Simulation summary

* hydroxylated α-cristobalite SiO2(101) (single silanols, 4.9 OH/nm²), band of the Si-O stretch of O bonded to Hf and Si (mixed with the Hf-O stretch of O bonded to Hf and Si; one mode per cell) at the reacting site after the step O-H* + HfI4 → O-HfI3* + HI, computational cell 1.6 nm² in area: r2SCAN+rVV10 (remark: not checked against measurements; the product may have lower forms) surface-normal component of the infrared intensity per cell 450 km/mol